Computed values

r2SCAN meta-GGA predicts that cleavage along a (10-10) plane doped with V at Ta sites in TaN (tantalum mononitride) [P-6m2] (WC structure type, 2.95 V/nm² = 1 per 4 primitive 2D cells, no net cell charge, interplanar spacing at the cut 1.70 Å, terminations N and Ta on the two faces) (remark: not checked against measurements; r2SCAN probably overstates the clean faces' magnetism; the clean faces are a reconstruction, which may need heat to form) has a change in the relaxed work of separation per V atom (its segregation energy from the crystal to the new surface, negative if it embrittles) of 0.26 eV, a relative change in the relaxed work of separation (from the pure crystal's) of 2.9 % and a relaxed work of separation (both faces together) of 4.29 J/m².